Relaxed structures from a DFT study of these cases:
- the reaction Sn(dmae)* + Hdmae(g) → Sn(dmae)2* + H* (on O) (dmae = 2-dimethylaminoethoxide) at a top Sn atom (originally bonded to 5 O) on bare rutile SnO2(110)
- a top Sn atom (originally bonded to 5 O) carrying 1 dmae (the surface has 1 H on its O atoms; dmae = 2-dimethylaminoethoxide) on bare rutile SnO2(110)
- a top Sn atom (originally bonded to 5 O) carrying 2 dmae (the surface has 2 H on its O atoms; dmae = 2-dimethylaminoethoxide) on bare rutile SnO2(110)

They can include metastable forms and reference structures, such as a clean host or a free molecule. Learned potentials proposed many of the starting structures, and made any amorphous part.

A slab (C8H22N2O98Sn48), relaxed in r2SCAN+rVV10 with the first 72 atoms held:
178
Lattice="11.7086 0 0 4.0184 10.9974 0 0 0 32.5" pbc="T T F"
O 7.163 0.916 6
O 9.784 2.749 6
O 12.405 4.582 6
O 3.318 6.415 6
O 5.939 8.248 6
O 8.56 10.081 6
Sn 5.852 0 7.164
Sn 8.473 1.833 7.164
Sn 11.095 3.666 7.164
Sn 13.716 5.498 7.164
Sn 4.628 7.331 7.164
Sn 7.25 9.164 7.164
O 9.682 0.104 7.285
O 4.644 1.728 7.286
O 12.303 1.937 7.285
O 7.265 3.561 7.286
O 3.216 3.77 7.285
O 9.886 5.394 7.286
O 5.837 5.603 7.285
O 12.507 7.226 7.286
O 8.458 7.436 7.285
O 3.42 9.059 7.286
O 11.079 9.269 7.285
O 6.041 10.892 7.286
Sn 11.706 0 7.57
Sn 2.619 1.833 7.57
Sn 5.24 3.666 7.57
Sn 7.861 5.498 7.57
Sn 10.482 7.331 7.57
Sn 13.104 9.164 7.57
O 7.163 0.916 8.616
O 9.784 2.749 8.616
O 12.405 4.582 8.616
O 3.318 6.415 8.616
O 5.939 8.248 8.616
O 8.56 10.08 8.616
O 11.706 0 9.556
O 2.619 1.833 9.556
O 5.24 3.666 9.556
O 7.861 5.499 9.556
O 10.482 7.332 9.556
O 13.103 9.165 9.556
Sn 7.163 0.916 10.634
Sn 9.784 2.749 10.634
Sn 12.405 4.582 10.634
Sn 3.317 6.415 10.634
Sn 5.939 8.248 10.634
Sn 8.56 10.081 10.634
O 9.226 0.756 10.745
O 5.099 1.077 10.744
O 11.847 2.589 10.745
O 7.72 2.91 10.744
O 2.76 4.421 10.745
O 10.341 4.743 10.744
O 5.381 6.254 10.745
O 12.962 6.576 10.744
O 8.002 8.087 10.745
O 3.875 8.409 10.744
O 10.623 9.92 10.745
O 6.496 10.242 10.744
Sn 1.308 0.916 10.898
Sn 3.929 2.749 10.898
Sn 6.551 4.582 10.898
Sn 9.172 6.415 10.898
Sn 11.793 8.248 10.898
Sn 14.414 10.081 10.898
O 11.706 0 12.166
O 2.619 1.833 12.166
O 5.24 3.666 12.166
O 7.861 5.498 12.166
O 10.482 7.331 12.166
O 13.104 9.164 12.166
O 7.202 0.929 12.731
O 12.379 4.564 12.721
O 3.266 6.403 12.732
O 5.93 8.25 12.714
O 8.557 10.087 12.716
O 9.825 2.776 12.783
Sn 5.868 0.01 13.965
Sn 8.519 1.863 14.04
Sn 4.597 7.317 13.953
Sn 7.247 9.167 13.977
O 4.692 1.666 14.138
O 3.202 3.815 14.131
Sn 13.656 5.45 14.061
O 5.784 5.657 14.131
O 11.033 9.326 14.15
Sn 11.706 0.007 14.238
O 9.653 0.149 14.19
Sn 2.621 1.848 14.226
O 12.273 1.963 14.194
O 7.304 3.511 14.164
Sn 5.243 3.66 14.237
Sn 11.124 3.695 14.156
O 9.894 5.362 14.194
Sn 7.847 5.506 14.213
O 12.531 7.19 14.151
Sn 10.487 7.326 14.245
O 8.42 7.506 14.156
O 3.461 9.019 14.175
Sn 13.097 9.159 14.209
O 6.075 10.83 14.177
O 7.18 0.892 15.323
O 3.297 6.459 15.321
O 5.925 8.231 15.302
O 8.559 10.09 15.322
O 12.423 4.588 15.4
O 9.8 2.715 15.467
O 2.678 1.797 16.243
O 7.788 5.541 16.227
O 13.09 9.123 16.24
O 11.693 0.02 16.329
O 5.235 3.659 16.264
O 10.47 7.396 16.302
Sn 7.181 0.91 17.29
Sn 3.264 6.384 17.285
Sn 5.947 8.189 17.265
Sn 8.543 10.102 17.295
Sn 9.792 2.807 17.532
O 7.729 2.852 17.519
O 2.726 4.458 17.45
O 10.425 4.728 17.494
O 9.212 0.789 17.641
Sn 1.362 0.957 17.585
O 5.157 1.028 17.599
O 5.305 6.292 17.618
Sn 9.155 6.366 17.57
O 7.98 8.137 17.582
O 3.906 8.356 17.612
O 10.583 9.96 17.627
Sn 14.364 10.037 17.596
O 6.491 10.145 17.607
Sn 3.924 2.78 17.715
Sn 6.527 4.569 17.652
Sn 11.809 8.254 17.681
O 13.005 6.542 17.805
O 11.819 2.597 17.88
Sn 12.453 4.564 18.29
O 2.709 1.652 18.846
O 7.845 5.52 18.815
O 5.275 3.643 18.898
O 10.382 7.411 18.908
O 13.091 9.215 18.878
O 4.073 10.896 18.905
H 10.789 6.608 19.474
H 4.472 10.319 19.563
H 8.098 1.191 19.89
O 1.898 4.085 19.925
O 11.325 5.408 19.856
H 7.367 2.832 19.998
N 9.495 2.762 20.087
H 2.685 6.026 20.098
H 10.294 0.841 20.342
H 11.499 2.133 20.421
C 8.16 2.179 20.356
H 8.799 4.726 20.362
C 10.484 1.849 20.694
C 2.38 5.141 20.697
C 9.518 4.059 20.839
H 4.453 4.541 20.782
H 3.066 2.041 20.924
C 10.86 4.749 21
H 4.778 2.376 21.191
H 8.041 2.034 21.436
H 11.625 4.056 21.361
H 13.326 5.529 21.389
C 3.64 4.731 21.484
C 3.813 2.306 21.695
H 10.379 1.875 21.786
H 10.712 5.5 21.789
H 9.163 3.826 21.854
H 3.904 5.598 22.106
N 3.511 3.566 22.332
H 3.854 1.515 22.449
H 1.43 3.283 22.611
C 2.345 3.53 23.176
H 2.198 4.5 23.655
H 2.475 2.772 23.95

A slab (C8H22N2O98Sn48), relaxed in r2SCAN+rVV10 with the first 72 atoms held:
178
Lattice="11.7086 0 0 4.0184 10.9974 0 0 0 32.5" pbc="T T F"
O 7.163 0.916 6
O 9.784 2.749 6
O 12.405 4.582 6
O 3.318 6.415 6
O 5.939 8.248 6
O 8.56 10.081 6
Sn 5.852 0 7.164
Sn 8.473 1.833 7.164
Sn 11.095 3.666 7.164
Sn 13.716 5.498 7.164
Sn 4.628 7.331 7.164
Sn 7.25 9.164 7.164
O 9.682 0.104 7.285
O 4.644 1.728 7.286
O 12.303 1.937 7.285
O 7.265 3.561 7.286
O 3.216 3.77 7.285
O 9.886 5.394 7.286
O 5.837 5.603 7.285
O 12.507 7.226 7.286
O 8.458 7.436 7.285
O 3.42 9.059 7.286
O 11.079 9.269 7.285
O 6.041 10.892 7.286
Sn 11.706 0 7.57
Sn 2.619 1.833 7.57
Sn 5.24 3.666 7.57
Sn 7.861 5.498 7.57
Sn 10.482 7.331 7.57
Sn 13.104 9.164 7.57
O 7.163 0.916 8.616
O 9.784 2.749 8.616
O 12.405 4.582 8.616
O 3.318 6.415 8.616
O 5.939 8.248 8.616
O 8.56 10.08 8.616
O 11.706 0 9.556
O 2.619 1.833 9.556
O 5.24 3.666 9.556
O 7.861 5.499 9.556
O 10.482 7.332 9.556
O 13.103 9.165 9.556
Sn 7.163 0.916 10.634
Sn 9.784 2.749 10.634
Sn 12.405 4.582 10.634
Sn 3.317 6.415 10.634
Sn 5.939 8.248 10.634
Sn 8.56 10.081 10.634
O 9.226 0.756 10.745
O 5.099 1.077 10.744
O 11.847 2.589 10.745
O 7.72 2.91 10.744
O 2.76 4.421 10.745
O 10.341 4.743 10.744
O 5.381 6.254 10.745
O 12.962 6.576 10.744
O 8.002 8.087 10.745
O 3.875 8.409 10.744
O 10.623 9.92 10.745
O 6.496 10.242 10.744
Sn 1.308 0.916 10.898
Sn 3.929 2.749 10.898
Sn 6.551 4.582 10.898
Sn 9.172 6.415 10.898
Sn 11.793 8.248 10.898
Sn 14.414 10.081 10.898
O 11.706 0 12.166
O 2.619 1.833 12.166
O 5.24 3.666 12.166
O 7.861 5.498 12.166
O 10.482 7.331 12.166
O 13.104 9.164 12.166
O 7.202 0.93 12.731
O 12.379 4.565 12.723
O 3.266 6.402 12.733
O 5.93 8.25 12.715
O 8.557 10.087 12.717
O 9.825 2.777 12.784
Sn 5.867 0.01 13.965
Sn 8.518 1.863 14.038
Sn 4.597 7.317 13.952
Sn 7.247 9.167 13.977
O 4.692 1.666 14.139
O 3.201 3.815 14.133
Sn 13.656 5.45 14.062
O 5.783 5.658 14.132
Sn 11.706 0.007 14.237
O 9.653 0.149 14.191
Sn 2.622 1.847 14.225
O 12.273 1.964 14.196
O 7.304 3.511 14.166
Sn 5.242 3.66 14.236
Sn 11.124 3.695 14.155
O 9.894 5.362 14.197
Sn 7.847 5.507 14.213
O 12.53 7.19 14.155
Sn 10.487 7.326 14.245
O 8.42 7.506 14.158
O 3.461 9.02 14.176
Sn 13.098 9.159 14.209
O 11.033 9.326 14.152
O 6.075 10.83 14.178
O 7.18 0.892 15.323
O 3.298 6.459 15.322
O 5.925 8.231 15.303
O 8.56 10.09 15.323
O 12.423 4.587 15.404
O 9.8 2.714 15.466
O 2.678 1.796 16.244
O 7.785 5.543 16.229
O 13.09 9.125 16.241
O 11.693 0.021 16.329
O 5.235 3.66 16.264
O 10.469 7.397 16.303
Sn 7.181 0.91 17.29
Sn 3.263 6.386 17.284
Sn 5.947 8.189 17.266
Sn 8.543 10.102 17.296
O 2.725 4.458 17.448
Sn 9.791 2.808 17.528
O 7.728 2.853 17.521
O 10.422 4.729 17.49
O 9.213 0.791 17.645
Sn 1.362 0.956 17.586
O 5.156 1.029 17.603
O 5.303 6.292 17.624
Sn 9.153 6.367 17.57
O 7.98 8.137 17.585
O 3.906 8.358 17.616
O 10.583 9.961 17.63
Sn 14.364 10.039 17.596
O 6.491 10.146 17.613
Sn 3.924 2.779 17.71
Sn 6.527 4.57 17.653
Sn 11.809 8.256 17.68
O 13.005 6.543 17.804
O 11.818 2.598 17.883
Sn 12.455 4.564 18.277
O 2.705 1.662 18.848
O 7.847 5.517 18.818
O 5.271 3.645 18.899
O 10.382 7.412 18.911
O 13.091 9.216 18.88
O 4.074 10.897 18.911
H 10.789 6.614 19.472
H 4.486 10.296 19.539
H 8.085 1.198 19.893
O 1.903 4.101 19.923
O 11.328 5.399 19.85
H 7.365 2.843 20
N 9.491 2.759 20.092
H 2.653 6.056 20.092
H 10.276 0.832 20.342
H 11.49 2.114 20.416
C 8.153 2.185 20.359
H 8.807 4.726 20.369
C 10.475 1.839 20.694
H 4.456 4.586 20.744
C 2.372 5.162 20.689
C 9.525 4.055 20.843
H 3.094 2.073 20.9
C 10.871 4.737 20.996
H 4.804 2.417 21.158
H 11.636 4.038 21.347
H 8.032 2.04 21.44
H 13.322 5.531 21.397
C 3.651 4.77 21.458
C 3.843 2.341 21.668
H 10.374 1.865 21.787
H 10.733 5.486 21.79
H 9.174 3.824 21.861
H 3.914 5.634 22.084
N 3.532 3.601 22.298
H 3.888 1.555 22.426
H 1.471 3.31 22.657
C 2.403 3.566 23.188
H 2.27 4.539 23.663
H 2.567 2.813 23.961

A slab (C8H22N2O98Sn48), relaxed in r2SCAN+rVV10 with the first 72 atoms held:
178
Lattice="11.7086 0 0 4.0184 10.9974 0 0 0 32.5" pbc="T T F"
O 7.163 0.916 6
O 9.784 2.749 6
O 12.405 4.582 6
O 3.318 6.415 6
O 5.939 8.248 6
O 8.56 10.081 6
Sn 5.852 0 7.164
Sn 8.473 1.833 7.164
Sn 11.095 3.666 7.164
Sn 13.716 5.498 7.164
Sn 4.628 7.331 7.164
Sn 7.25 9.164 7.164
O 9.682 0.104 7.285
O 4.644 1.728 7.286
O 12.303 1.937 7.285
O 7.265 3.561 7.286
O 3.216 3.77 7.285
O 9.886 5.394 7.286
O 5.837 5.603 7.285
O 12.507 7.226 7.286
O 8.458 7.436 7.285
O 3.42 9.059 7.286
O 11.079 9.269 7.285
O 6.041 10.892 7.286
Sn 11.706 0 7.57
Sn 2.619 1.833 7.57
Sn 5.24 3.666 7.57
Sn 7.861 5.498 7.57
Sn 10.482 7.331 7.57
Sn 13.104 9.164 7.57
O 7.163 0.916 8.616
O 9.784 2.749 8.616
O 12.405 4.582 8.616
O 3.318 6.415 8.616
O 5.939 8.248 8.616
O 8.56 10.08 8.616
O 11.706 0 9.556
O 2.619 1.833 9.556
O 5.24 3.666 9.556
O 7.861 5.499 9.556
O 10.482 7.332 9.556
O 13.103 9.165 9.556
Sn 7.163 0.916 10.634
Sn 9.784 2.749 10.634
Sn 12.405 4.582 10.634
Sn 3.317 6.415 10.634
Sn 5.939 8.248 10.634
Sn 8.56 10.081 10.634
O 9.226 0.756 10.745
O 5.099 1.077 10.744
O 11.847 2.589 10.745
O 7.72 2.91 10.744
O 2.76 4.421 10.745
O 10.341 4.743 10.744
O 5.381 6.254 10.745
O 12.962 6.576 10.744
O 8.002 8.087 10.745
O 3.875 8.409 10.744
O 10.623 9.92 10.745
O 6.496 10.242 10.744
Sn 1.308 0.916 10.898
Sn 3.929 2.749 10.898
Sn 6.551 4.582 10.898
Sn 9.172 6.415 10.898
Sn 11.793 8.248 10.898
Sn 14.414 10.081 10.898
O 11.706 0 12.166
O 2.619 1.833 12.166
O 5.24 3.666 12.166
O 7.861 5.498 12.166
O 10.482 7.331 12.166
O 13.104 9.164 12.166
O 7.201 0.931 12.729
O 12.377 4.566 12.719
O 3.265 6.407 12.731
O 5.928 8.253 12.715
O 8.553 10.089 12.715
O 9.823 2.777 12.782
Sn 5.866 0.011 13.961
Sn 8.517 1.864 14.037
Sn 4.597 7.319 13.955
Sn 7.245 9.167 13.98
O 4.691 1.667 14.141
O 3.2 3.817 14.124
Sn 13.656 5.452 14.059
O 5.783 5.658 14.126
O 11.032 9.327 14.144
Sn 11.706 0.007 14.241
O 9.653 0.151 14.19
Sn 2.62 1.85 14.225
O 12.271 1.963 14.195
O 7.304 3.513 14.166
Sn 5.241 3.662 14.236
Sn 11.123 3.697 14.152
O 9.893 5.364 14.197
Sn 7.845 5.509 14.214
O 12.529 7.191 14.158
Sn 10.485 7.328 14.247
O 8.419 7.507 14.152
O 3.459 9.021 14.181
Sn 13.095 9.161 14.21
O 6.074 10.832 14.183
O 7.18 0.89 15.32
O 3.299 6.452 15.317
O 5.928 8.227 15.305
O 8.567 10.086 15.317
O 12.423 4.587 15.397
O 9.801 2.714 15.461
O 2.672 1.816 16.241
O 7.782 5.55 16.228
O 13.075 9.137 16.242
O 11.689 0.025 16.338
O 5.229 3.673 16.263
O 10.46 7.408 16.305
Sn 7.175 0.918 17.287
Sn 3.262 6.386 17.28
Sn 5.929 8.216 17.273
Sn 8.545 10.102 17.289
O 2.721 4.463 17.446
Sn 9.784 2.817 17.52
O 7.722 2.861 17.505
O 10.42 4.736 17.48
Sn 1.364 0.967 17.583
O 5.151 1.033 17.591
O 5.302 6.309 17.635
Sn 9.147 6.373 17.573
O 7.968 8.143 17.6
O 3.884 8.358 17.565
O 10.58 9.967 17.635
Sn 14.356 10.041 17.599
O 6.501 10.167 17.554
O 9.203 0.797 17.651
Sn 3.921 2.788 17.714
Sn 6.522 4.581 17.651
Sn 11.806 8.26 17.684
O 13.001 6.549 17.802
O 11.809 2.604 17.896
Sn 12.449 4.571 18.286
O 2.702 1.668 18.849
O 7.853 5.507 18.82
O 5.272 3.651 18.896
O 10.381 7.413 18.914
O 13.087 9.223 18.886
O 4.131 10.828 18.86
H 10.777 6.614 19.48
H 4.167 10.808 19.817
H 8.007 1.232 19.877
O 1.901 4.108 19.922
O 11.303 5.387 19.852
H 7.327 2.891 19.991
N 9.452 2.758 20.088
H 2.653 6.062 20.101
H 10.157 0.81 20.312
C 8.099 2.214 20.348
H 11.431 2.058 20.398
H 8.799 4.726 20.403
C 10.409 1.803 20.675
C 2.368 5.169 20.697
H 4.446 4.588 20.769
H 3.054 2.084 20.945
C 9.515 4.042 20.859
C 10.87 4.708 20.996
H 4.77 2.417 21.18
H 11.639 3.997 21.314
H 7.971 2.065 21.427
H 13.309 5.539 21.395
C 3.637 4.777 21.477
C 3.814 2.353 21.701
H 10.315 1.812 21.768
H 10.759 5.44 21.81
H 9.176 3.801 21.878
H 3.901 5.651 22.089
N 3.526 3.619 22.338
H 3.866 1.567 22.46
H 1.449 3.332 22.653
C 2.374 3.588 23.199
H 2.231 4.561 23.672
H 2.519 2.837 23.979

A slab (C8H22N2O98Sn48), relaxed in r2SCAN+rVV10 with the first 72 atoms held:
178
Lattice="11.7086 0 0 4.0184 10.9974 0 0 0 32.5" pbc="T T F"
O 7.163 0.916 6
O 9.784 2.749 6
O 12.405 4.582 6
O 3.318 6.415 6
O 5.939 8.248 6
O 8.56 10.081 6
Sn 5.852 0 7.164
Sn 8.473 1.833 7.164
Sn 11.095 3.666 7.164
Sn 13.716 5.498 7.164
Sn 4.628 7.331 7.164
Sn 7.25 9.164 7.164
O 9.682 0.104 7.285
O 4.644 1.728 7.286
O 12.303 1.937 7.285
O 7.265 3.561 7.286
O 3.216 3.77 7.285
O 9.886 5.394 7.286
O 5.837 5.603 7.285
O 12.507 7.226 7.286
O 8.458 7.436 7.285
O 3.42 9.059 7.286
O 11.079 9.269 7.285
O 6.041 10.892 7.286
Sn 11.706 0 7.57
Sn 2.619 1.833 7.57
Sn 5.24 3.666 7.57
Sn 7.861 5.498 7.57
Sn 10.482 7.331 7.57
Sn 13.104 9.164 7.57
O 7.163 0.916 8.616
O 9.784 2.749 8.616
O 12.405 4.582 8.616
O 3.318 6.415 8.616
O 5.939 8.248 8.616
O 8.56 10.08 8.616
O 11.706 0 9.556
O 2.619 1.833 9.556
O 5.24 3.666 9.556
O 7.861 5.499 9.556
O 10.482 7.332 9.556
O 13.103 9.165 9.556
Sn 7.163 0.916 10.634
Sn 9.784 2.749 10.634
Sn 12.405 4.582 10.634
Sn 3.317 6.415 10.634
Sn 5.939 8.248 10.634
Sn 8.56 10.081 10.634
O 9.226 0.756 10.745
O 5.099 1.077 10.744
O 11.847 2.589 10.745
O 7.72 2.91 10.744
O 2.76 4.421 10.745
O 10.341 4.743 10.744
O 5.381 6.254 10.745
O 12.962 6.576 10.744
O 8.002 8.087 10.745
O 3.875 8.409 10.744
O 10.623 9.92 10.745
O 6.496 10.242 10.744
Sn 1.308 0.916 10.898
Sn 3.929 2.749 10.898
Sn 6.551 4.582 10.898
Sn 9.172 6.415 10.898
Sn 11.793 8.248 10.898
Sn 14.414 10.081 10.898
O 11.706 0 12.166
O 2.619 1.833 12.166
O 5.24 3.666 12.166
O 7.861 5.498 12.166
O 10.482 7.331 12.166
O 13.104 9.164 12.166
O 7.202 0.929 12.731
O 12.379 4.565 12.723
O 3.266 6.402 12.733
O 5.93 8.25 12.715
O 8.557 10.087 12.717
O 9.825 2.776 12.784
Sn 5.867 0.01 13.965
Sn 8.518 1.863 14.039
Sn 4.597 7.317 13.952
Sn 7.247 9.167 13.977
O 4.692 1.666 14.14
O 3.201 3.815 14.134
Sn 13.656 5.45 14.062
O 5.783 5.658 14.132
Sn 11.706 0.007 14.237
O 9.653 0.149 14.191
Sn 2.622 1.847 14.225
O 12.273 1.964 14.196
O 7.304 3.511 14.166
Sn 5.243 3.66 14.236
Sn 11.124 3.695 14.155
O 9.894 5.362 14.197
Sn 7.847 5.507 14.213
O 12.53 7.19 14.155
Sn 10.487 7.326 14.245
O 8.42 7.506 14.158
O 3.461 9.019 14.176
Sn 13.098 9.159 14.209
O 11.033 9.326 14.152
O 6.075 10.83 14.178
O 7.18 0.892 15.323
O 3.298 6.459 15.322
O 5.925 8.231 15.303
O 8.559 10.09 15.323
O 12.423 4.587 15.403
O 9.8 2.714 15.466
O 2.678 1.796 16.244
O 7.785 5.543 16.229
O 13.09 9.126 16.241
O 11.693 0.022 16.329
O 5.235 3.659 16.264
O 10.469 7.397 16.304
Sn 7.181 0.909 17.29
Sn 3.264 6.385 17.285
Sn 5.947 8.188 17.266
Sn 8.542 10.102 17.296
O 2.725 4.457 17.445
Sn 9.791 2.808 17.53
O 7.728 2.853 17.52
O 10.423 4.729 17.489
O 9.213 0.79 17.645
Sn 1.362 0.956 17.585
O 5.156 1.028 17.603
O 5.304 6.291 17.623
Sn 9.154 6.366 17.57
O 7.98 8.137 17.585
O 3.907 8.357 17.615
O 10.583 9.961 17.63
Sn 14.365 10.038 17.596
O 6.491 10.145 17.614
Sn 3.924 2.779 17.71
Sn 6.527 4.569 17.653
Sn 11.81 8.256 17.68
O 13.004 6.543 17.802
O 11.817 2.598 17.884
Sn 12.454 4.564 18.276
O 2.704 1.663 18.848
O 7.848 5.515 18.818
O 5.272 3.644 18.899
O 10.383 7.411 18.911
O 13.092 9.215 18.879
O 4.077 10.894 18.912
H 10.788 6.615 19.473
H 4.498 10.286 19.528
O 11.329 5.396 19.85
H 8.081 1.2 19.888
O 1.908 4.106 19.921
H 7.363 2.845 20
N 9.491 2.758 20.089
H 2.663 6.061 20.077
H 10.273 0.829 20.335
H 11.488 2.109 20.416
C 8.151 2.185 20.356
H 8.81 4.725 20.373
C 10.472 1.834 20.69
H 4.461 4.588 20.738
C 2.379 5.171 20.679
C 9.527 4.052 20.844
H 3.047 2.08 20.931
C 10.875 4.732 20.995
H 4.763 2.415 21.137
H 11.64 4.03 21.341
H 8.031 2.038 21.437
H 13.331 5.547 21.386
C 3.658 4.78 21.451
C 3.817 2.35 21.675
H 10.368 1.857 21.783
H 10.741 5.477 21.792
H 9.178 3.819 21.861
H 3.924 5.648 22.071
N 3.533 3.619 22.299
H 3.878 1.572 22.44
H 1.472 3.375 22.699
C 2.42 3.609 23.21
H 2.318 4.585 23.687
H 2.582 2.852 23.98

A slab (C8H22N2O98Sn48), relaxed in r2SCAN+rVV10 with the first 72 atoms held:
178
Lattice="11.7086 0 0 4.0184 10.9974 0 0 0 32.5" pbc="T T F"
O 7.163 0.916 6
O 9.784 2.749 6
O 12.405 4.582 6
O 3.318 6.415 6
O 5.939 8.248 6
O 8.56 10.081 6
Sn 5.852 0 7.164
Sn 8.473 1.833 7.164
Sn 11.095 3.666 7.164
Sn 13.716 5.498 7.164
Sn 4.628 7.331 7.164
Sn 7.25 9.164 7.164
O 9.682 0.104 7.285
O 4.644 1.728 7.286
O 12.303 1.937 7.285
O 7.265 3.561 7.286
O 3.216 3.77 7.285
O 9.886 5.394 7.286
O 5.837 5.603 7.285
O 12.507 7.226 7.286
O 8.458 7.436 7.285
O 3.42 9.059 7.286
O 11.079 9.269 7.285
O 6.041 10.892 7.286
Sn 11.706 0 7.57
Sn 2.619 1.833 7.57
Sn 5.24 3.666 7.57
Sn 7.861 5.498 7.57
Sn 10.482 7.331 7.57
Sn 13.104 9.164 7.57
O 7.163 0.916 8.616
O 9.784 2.749 8.616
O 12.405 4.582 8.616
O 3.318 6.415 8.616
O 5.939 8.248 8.616
O 8.56 10.08 8.616
O 11.706 0 9.556
O 2.619 1.833 9.556
O 5.24 3.666 9.556
O 7.861 5.499 9.556
O 10.482 7.332 9.556
O 13.103 9.165 9.556
Sn 7.163 0.916 10.634
Sn 9.784 2.749 10.634
Sn 12.405 4.582 10.634
Sn 3.317 6.415 10.634
Sn 5.939 8.248 10.634
Sn 8.56 10.081 10.634
O 9.226 0.756 10.745
O 5.099 1.077 10.744
O 11.847 2.589 10.745
O 7.72 2.91 10.744
O 2.76 4.421 10.745
O 10.341 4.743 10.744
O 5.381 6.254 10.745
O 12.962 6.576 10.744
O 8.002 8.087 10.745
O 3.875 8.409 10.744
O 10.623 9.92 10.745
O 6.496 10.242 10.744
Sn 1.308 0.916 10.898
Sn 3.929 2.749 10.898
Sn 6.551 4.582 10.898
Sn 9.172 6.415 10.898
Sn 11.793 8.248 10.898
Sn 14.414 10.081 10.898
O 11.706 0 12.166
O 2.619 1.833 12.166
O 5.24 3.666 12.166
O 7.861 5.498 12.166
O 10.482 7.331 12.166
O 13.104 9.164 12.166
O 7.201 0.919 12.724
O 3.265 6.4 12.742
O 5.93 8.242 12.71
O 8.562 10.082 12.711
O 9.827 2.771 12.771
O 12.39 4.566 12.771
Sn 5.866 0.007 13.961
Sn 8.515 1.852 14.024
Sn 4.6 7.315 13.966
Sn 7.247 9.165 13.966
O 4.693 1.665 14.11
O 7.308 3.505 14.135
O 3.199 3.814 14.148
Sn 13.676 5.458 14.115
O 5.784 5.653 14.127
O 8.42 7.502 14.146
O 11.038 9.325 14.139
O 6.076 10.831 14.148
Sn 11.708 0.007 14.233
O 9.655 0.144 14.172
Sn 2.628 1.839 14.221
O 12.276 1.972 14.209
Sn 5.248 3.656 14.242
Sn 11.107 3.687 14.163
O 9.903 5.362 14.182
Sn 7.848 5.499 14.207
O 12.527 7.178 14.167
Sn 10.482 7.331 14.238
O 3.465 9.022 14.158
Sn 13.105 9.152 14.203
O 7.164 0.9 15.319
O 5.94 8.251 15.292
O 8.561 10.093 15.317
O 9.773 2.693 15.445
O 3.309 6.494 15.351
O 12.402 4.576 15.472
O 2.715 1.744 16.23
O 7.781 5.526 16.208
O 13.088 9.147 16.221
O 5.297 3.598 16.262
O 10.45 7.422 16.287
O 4.036 10.988 16.313
O 2.756 4.432 17.162
Sn 7.176 0.897 17.285
O 10.348 4.702 17.272
Sn 5.984 8.2 17.256
Sn 8.554 10.112 17.292
Sn 3.312 6.392 17.351
O 9.213 0.758 17.544
Sn 9.776 2.778 17.526
O 5.373 6.304 17.543
Sn 9.155 6.354 17.534
Sn 1.378 0.947 17.567
O 5.157 1.025 17.635
O 7.719 2.818 17.642
O 12.976 6.543 17.592
O 8.017 8.151 17.579
Sn 11.825 8.244 17.645
O 3.965 8.394 17.615
O 10.59 9.946 17.646
Sn 14.385 10.026 17.57
O 6.513 10.151 17.645
O 11.822 2.583 17.707
Sn 3.91 2.8 17.708
Sn 6.54 4.569 17.655
Sn 12.451 4.561 17.817
O 2.662 1.723 18.845
O 7.851 5.559 18.794
O 5.232 3.702 18.89
O 10.462 7.296 18.901
O 13.13 9.163 18.852
O 4.039 10.979 18.916
H 3.247 6.139 19.329
H 10.871 6.482 19.367
O 2.146 4.347 19.56
O 11.323 5.042 19.554
H 4.454 10.385 19.551
H 8.284 0.984 19.972
N 9.627 2.623 20.034
H 9.993 0.531 20.09
C 2.616 5.447 20.112
H 11.714 2.355 20.151
H 7.61 3.188 20.258
H 8.737 4.529 20.348
C 9.245 1.244 20.412
H 13.561 6.181 20.443
C 8.587 3.495 20.627
H 4.549 4.706 20.618
C 10.941 2.909 20.685
C 11.314 4.378 20.781
C 3.75 5.234 21.146
H 12.293 4.399 21.269
H 3.839 2.665 21.383
H 10.612 4.901 21.441
H 9.139 1.195 21.502
H 4.105 6.219 21.469
H 2.119 2.88 21.634
H 10.894 2.519 21.713
H 8.609 3.373 21.717
C 3.105 3.069 22.081
N 3.371 4.472 22.3
H 3.168 2.539 23.036
H 13.189 5.181 23.009
C 2.544 5.116 23.289
H 2.907 6.13 23.464
H 2.601 4.558 24.227
